First-principles data

[a collision-limit estimate on PBE0-D3(BJ)] the gas-phase reaction AuMe3(SMe2) → AuMe3 + Me2S (remark: not checked against measurements): log10 of an upper bound on the high-pressure rate constant in s⁻¹ (200 °C) = 5.6, log10 of an upper bound on the high-pressure rate constant in s⁻¹ (300 °C) = 7.8, log10 of an upper bound on the high-pressure rate constant in s⁻¹ (400 °C) = 9.4
[a collision-limit estimate on CCSD(T)//PBE0-D3(BJ)] the gas-phase reaction BCl2(OEt) → BCl2 + OEt (remark: not checked against measurements): log10 of an upper bound on the high-pressure rate constant in s⁻¹ (200 °C) = -43.2, log10 of an upper bound on the high-pressure rate constant in s⁻¹ (300 °C) = -32.2, log10 of an upper bound on the high-pressure rate constant in s⁻¹ (400 °C) = -24.5
[a collision-limit estimate on CCSD(T)//PBE0-D3(BJ)] gas-phase reaction W(CO)5(NCMe) → W(CO)5 + MeCN, NCMe: acetonitrile (remark: not checked against measurements): log10 of an upper bound on the high-pressure rate constant in s⁻¹ (200 °C) = 2.3, log10 of an upper bound on the high-pressure rate constant in s⁻¹ (300 °C) = 5.1, log10 of an upper bound on the high-pressure rate constant in s⁻¹ (400 °C) = 7.1
[a collision-limit estimate on r2SCAN-D4//PBE0-D3(BJ)] the gas-phase reaction Mo(NMe2)4 → Mo(NMe2)3 + NMe2 (remark: not checked against measurements): log10 of an upper bound on the high-pressure rate constant in s⁻¹ (200 °C) = -8.4, log10 of an upper bound on the high-pressure rate constant in s⁻¹ (300 °C) = -3.3, log10 of an upper bound on the high-pressure rate constant in s⁻¹ (400 °C) = 0.2
[a collision-limit estimate on r2SCAN-D4//PBE0-D3(BJ)] gas-phase reaction AlF → Al + F (remark: not checked against measurements): log10 of an upper bound on the high-pressure rate constant in s⁻¹ (200 °C) = -57.4, log10 of an upper bound on the high-pressure rate constant in s⁻¹ (300 °C) = -44.6, log10 of an upper bound on the high-pressure rate constant in s⁻¹ (400 °C) = -35.6
[a collision-limit estimate on CCSD(T)//PBE0-D3(BJ)] gas-phase reaction La(SiH3)Cl2 → LaCl2 + SiH3 (remark: not checked against measurements): log10 of an upper bound on the high-pressure rate constant in s⁻¹ (200 °C) = -8.4, log10 of an upper bound on the high-pressure rate constant in s⁻¹ (300 °C) = -3.9, log10 of an upper bound on the high-pressure rate constant in s⁻¹ (400 °C) = -0.8
[a collision-limit estimate on ωB97M-V//PBE0-D3(BJ)] gas-phase reaction VO(OH)3 → VO(OH)2 + OH (remark: not checked against measurements; unsure, as CCSD(T) disagrees): log10 of an upper bound on the high-pressure rate constant in s⁻¹ (200 °C) = -22.6, log10 of an upper bound on the high-pressure rate constant in s⁻¹ (300 °C) = -15.4, log10 of an upper bound on the high-pressure rate constant in s⁻¹ (400 °C) = -10.4
[a collision-limit estimate on CCSD(T)//PBE0-D3(BJ)] gas-phase reaction W(CO)5(CNMe) → W(CO)4(CNMe) + CO, CNMe: methyl isocyanide (remark: not checked against measurements): log10 of an upper bound on the high-pressure rate constant in s⁻¹ (200 °C) = -0.5, log10 of an upper bound on the high-pressure rate constant in s⁻¹ (300 °C) = 3.0, log10 of an upper bound on the high-pressure rate constant in s⁻¹ (400 °C) = 5.4
[a collision-limit estimate on r2SCAN-D4//PBE0-D3(BJ)] gas-phase reaction Hf(NMe2)(OMe)3 → Hf(OMe)3 + NMe2 (remark: not checked against measurements): log10 of an upper bound on the high-pressure rate constant in s⁻¹ (200 °C) = -17.8, log10 of an upper bound on the high-pressure rate constant in s⁻¹ (300 °C) = -11.1, log10 of an upper bound on the high-pressure rate constant in s⁻¹ (400 °C) = -6.4
[a collision-limit estimate on ωB97M(2)//PBE0-D3(BJ)] gas-phase reaction Al(CH2tBu)Cl2 → AlCl2 + CH2tBu (remark: not checked against measurements): log10 of an upper bound on the high-pressure rate constant in s⁻¹ (200 °C) = -17.8, log10 of an upper bound on the high-pressure rate constant in s⁻¹ (300 °C) = -11.2, log10 of an upper bound on the high-pressure rate constant in s⁻¹ (400 °C) = -6.5
[a collision-limit estimate on r2SCAN-D4//PBE0-D3(BJ)] gas-phase reaction GeH3(SH) → GeH3 + SH (remark: not checked against measurements): log10 of an upper bound on the high-pressure rate constant in s⁻¹ (200 °C) = -17.5, log10 of an upper bound on the high-pressure rate constant in s⁻¹ (300 °C) = -11.5, log10 of an upper bound on the high-pressure rate constant in s⁻¹ (400 °C) = -7.3
[a collision-limit estimate on ωB97M-V//PBE0-D3(BJ)] gas-phase reaction OsO2 → OsO + O (remark: not checked against measurements; unsure, as CCSD(T) disagrees; spin-orbit coupling is treated only roughly; a ground state's spin is unsure): log10 of an upper bound on the high-pressure rate constant in s⁻¹ (200 °C) = -49.5, log10 of an upper bound on the high-pressure rate constant in s⁻¹ (300 °C) = -38.0, log10 of an upper bound on the high-pressure rate constant in s⁻¹ (400 °C) = -30.0
[a collision-limit estimate on ωB97M(2)//PBE0-D3(BJ)] gas-phase reaction PH2(OH) → PH2 + OH (remark: not checked against measurements): log10 of an upper bound on the high-pressure rate constant in s⁻¹ (200 °C) = -23.8, log10 of an upper bound on the high-pressure rate constant in s⁻¹ (300 °C) = -16.6, log10 of an upper bound on the high-pressure rate constant in s⁻¹ (400 °C) = -11.5
[a collision-limit estimate on ωB97M-V//PBE0-D3(BJ)] the gas-phase reaction AsH2(NHMe) → AsH2 + NHMe (remark: not checked against measurements): log10 of an upper bound on the high-pressure rate constant in s⁻¹ (200 °C) = -8.5, log10 of an upper bound on the high-pressure rate constant in s⁻¹ (300 °C) = -3.8, log10 of an upper bound on the high-pressure rate constant in s⁻¹ (400 °C) = -0.5
[a collision-limit estimate on PBE0-D3(BJ)] gas-phase reaction ZnEt2 → ZnEt + Et (remark: not checked against measurements): log10 of an upper bound on the high-pressure rate constant in s⁻¹ (200 °C) = -9.3, log10 of an upper bound on the high-pressure rate constant in s⁻¹ (300 °C) = -4.3, log10 of an upper bound on the high-pressure rate constant in s⁻¹ (400 °C) = -0.8
[a collision-limit estimate on ωB97M-V//PBE0-D3(BJ)] gas-phase reaction YCl3(C2H4) → YCl3 + C2H4 (remark: not checked against measurements): log10 of an upper bound on the high-pressure rate constant in s⁻¹ (200 °C) = 8.1, log10 of an upper bound on the high-pressure rate constant in s⁻¹ (300 °C) = 9.6, log10 of an upper bound on the high-pressure rate constant in s⁻¹ (400 °C) = 10.6